First-principles data

formula; symmetry; system; theory; remark; result; experiment
rhombohedral NaN3; -; neutral sodium vacancy (V_Na), supercell of 32 atoms; PBEsol; -; "theoretical widest gap near the Fermi level 4.060 eV; theoretical gap between filled and empty levels 0.000 eV"; -
YSeO3F; P21/c, no. 14; -; HSE12; -; "theoretical widest gap near the Fermi level 6.375 eV; theoretical gap between filled and empty levels 6.375 eV"; -
In4Ga4P7As; P1, no. 1; neutral gallium vacancy (V_Ga) (site 1 of 4), supercell of 32 atoms; HSE06; -; "theoretical widest gap near the Fermi level 1.178 eV; theoretical gap between filled and empty levels 0.000 eV"; -
In3GaP3As; Amm2, no. 38; titanium-for-gallium substitution (Ti_Ga), on 1 of 4 sublattice sites; HSE06; doubtful; theoretical widest gap near the Fermi level 1.490 eV; -
Y3Sc4InN8; P-4m2; -; DD-RSH-CAM; -; "theoretical widest gap near the Fermi level 1.485 eV; theoretical gap between filled and empty levels 1.485 eV"; -
ferroelectric LiTaO3; R3c; Nb substituting for Li, 1 in 8; HSE06; -; "theoretical widest gap near the Fermi level 3.241 eV; theoretical gap between filled and empty levels 1.091 eV; net spin moment of the cell 2 μB; largest spin moment on one atom 1.156 μB"; undoped LiTaO3 (R3c): band gap 4.7 eV
Cs2LiMnH6; P-3m1, no. 164; oxygen-for-hydrogen substitution (O_H), with 8.33% oxygen; PBEsol; doubtful; theoretical widest gap near the Fermi level 0.731 eV; -
GaAl5Sb6; R3, no. 146; tin-for-gallium substitution (Sn_Ga), on 1 of 4 sublattice sites; HSE06; -; "theoretical widest gap near the Fermi level 1.071 eV; theoretical gap between filled and empty levels 0.000 eV"; -